DFT results

compound & space group & theory & result \\
\hline
Ti$_2$Pd$_2$SnGe & No. 6 & DFT (r2SCAN) & mean Bader charge (Ti) 1.49 e; mean Bader charge (Pd) -1.34 e; mean Bader charge (Sn) -0.03 e; mean Bader charge (Ge) -0.27 e \\
C11H11IN4O & P-1 & r2SCAN+rVV10 & mean Bader charge (C) 0.40 e; mean Bader charge (H) 0.17 e; mean Bader charge (O) -1.22 e; mean Bader charge (N) -1.06 e; mean Bader charge (I) -0.73 e \\
TcAl$_{12}$ & No. 204 & DFT (r2SCAN) & mean Bader charge (Tc) -5.28 e; mean Bader charge (Al) 0.44 e \\
CsTl4Sb2 & Cmmm & r2SCAN+rVV10 & mean Bader charge (Cs) 0.69 e; mean Bader charge (Tl) 0.09 e; mean Bader charge (Sb) -0.54 e \\
TiCoPdSn & No. 216 & DFT (r2SCAN) & mean Bader charge (Ti) 1.39 e; mean Bader charge (Co) -0.45 e; mean Bader charge (Pd) -1.06 e; mean Bader charge (Sn) 0.12 e \\
InSnCl3 & R-3 & r2SCAN+rVV10 & mean Bader charge (In) 0.79 e; mean Bader charge (Sn) 1.30 e; mean Bader charge (Cl) -0.70 e \\
SrNiRuP2 & I-4m2 & DFT (r2SCAN) & mean Bader charge (Sr) 1.43 e; mean Bader charge (Ni) 0.13 e; mean Bader charge (Ru) -0.11 e; mean Bader charge (P) -0.72 e \\
La5Si3N9 & Cmce & DFT (r2SCAN) & mean Bader charge (La) 1.92 e; mean Bader charge (Si) 3.15 e; mean Bader charge (N) -2.12 e \\
bct Sn & I4/mmm & DFT (r2SCAN) & mean Bader charge (Sn) 0.00 e \\
C$_{14}$H$_{14}$MoO$_6$ & No. 2 & r2SCAN+rVV10 & mean Bader charge (Mo) 1.43 e; mean Bader charge (H) 0.09 e; mean Bader charge (C) 0.32 e; mean Bader charge (O) -1.20 e \\
V2O3F3 & P1 & r2SCAN+U & mean Bader charge (V) 2.35 e; mean Bader charge (O) -0.87 e; mean Bader charge (F) -0.70 e \\
C$_{13}$H$_{11}$N$_3$OS & No. 2 & r2SCAN+rVV10 & mean Bader charge (C) 0.21 e; mean Bader charge (H) 0.12 e; mean Bader charge (O) -1.14 e; mean Bader charge (N) -0.97 e; mean Bader charge (S) 0.00 e \\
Rb2NaNbS4 & P-1 & r2SCAN+rVV10 & mean Bader charge (Rb) 0.84 e; mean Bader charge (Na) 0.86 e; mean Bader charge (Nb) 1.93 e; mean Bader charge (S) -1.11 e \\
C$_{13}$H$_{18}$N$_4$O$_3$ & No. 15 & r2SCAN+rVV10 & mean Bader charge (C) 0.37 e; mean Bader charge (H) 0.24 e; mean Bader charge (O) -1.28 e; mean Bader charge (N) -1.32 e \\
Hf$_2$Ta$_4$C$_3$P$_3$ & No. 15 & DFT (r2SCAN) & mean Bader charge (Hf) 1.85 e; mean Bader charge (Ta) 1.68 e; mean Bader charge (C) -2.04 e; mean Bader charge (P) -1.43 e \\
MgZr$_6$Rh$_5$ & No. 71 & DFT (r2SCAN) & mean Bader charge (Mg) 1.48 e; mean Bader charge (Zr) 1.42 e; mean Bader charge (Rh) -2.00 e \\
BaBSe$_3$ & No. 14 & r2SCAN+rVV10 & mean Bader charge (Ba) 1.48 e; mean Bader charge (B) 0.87 e; mean Bader charge (Se) -0.78 e \\
LaTiGe & No. 129 & DFT (r2SCAN) & mean Bader charge (La) 1.12 e; mean Bader charge (Ti) 0.92 e; mean Bader charge (Ge) -2.04 e \\
Cr$_2$Ni$_3$Pt$_3$ & No. 47 & DFT (r2SCAN) & mean Bader charge (Cr) 1.05 e; mean Bader charge (Ni) 0.07 e; mean Bader charge (Pt) -0.77 e \\
Pd$_3$BiSb & No. 12 & DFT (r2SCAN) & mean Bader charge (Pd) -0.31 e; mean Bader charge (Bi) 0.43 e; mean Bader charge (Sb) 0.50 e \\
strontium gallate & No. 122 & DFT (r2SCAN) & mean Bader charge (Sr) 1.62 e; mean Bader charge (Ga) 1.90 e; mean Bader charge (O) -1.35 e \\
MgMo$_4$Ir$_5$ & No. 123 & DFT (r2SCAN) & mean Bader charge (Mg) 1.59 e; mean Bader charge (Mo) 0.90 e; mean Bader charge (Ir) -1.04 e \\
InTi$_5$S$_8$ & No. 12 & DFT (r2SCAN) & mean Bader charge (In) 0.75 e; mean Bader charge (Ti) 1.70 e; mean Bader charge (S) -1.16 e \\
Fe9Ge & C2/m & DFT (r2SCAN) & mean Bader charge (Fe) 0.05 e; mean Bader charge (Ge) -0.41 e \\
V$_2$Mo$_8$Al & No. 12 & DFT (r2SCAN) & mean Bader charge (V) 0.73 e; mean Bader charge (Mo) -0.30 e; mean Bader charge (Al) 0.93 e \\
Sr$_3$CaAu$_6$Sn$_4$ & No. 166 & DFT (r2SCAN) & mean Bader charge (Sr) 1.42 e; mean Bader charge (Ca) 1.39 e; mean Bader charge (Au) -0.98 e; mean Bader charge (Sn) 0.06 e \\
Nb$_2$V$_3$Si & No. 194 & DFT (r2SCAN) & mean Bader charge (Nb) 0.52 e; mean Bader charge (V) 0.11 e; mean Bader charge (Si) -1.38 e \\
zinc fluosilicate & No. 163 & DFT (r2SCAN) & mean Bader charge (Zn) 1.59 e; mean Bader charge (Si) 3.42 e; mean Bader charge (F) -0.84 e \\
anorpiment (arsenious sulfide) & No. 2 & r2SCAN+rVV10 & mean Bader charge (As) 0.87 e; mean Bader charge (S) -0.58 e \\
RbNaHfTe3 & C2/c & r2SCAN+rVV10 & mean Bader charge (Rb) 0.82 e; mean Bader charge (Na) 0.84 e; mean Bader charge (Hf) 1.83 e; mean Bader charge (Te) -1.16 e \\
Ti$_2$MoMn & No. 123 & DFT (r2SCAN) & mean Bader charge (Ti) 1.04 e; mean Bader charge (Mo) -1.30 e; mean Bader charge (Mn) -0.78 e \\
Au$_4$InSnSb$_2$ & No. 139 & DFT (r2SCAN) & mean Bader charge (Au) -0.66 e; mean Bader charge (In) 0.78 e; mean Bader charge (Sn) 0.79 e; mean Bader charge (Sb) 0.54 e \\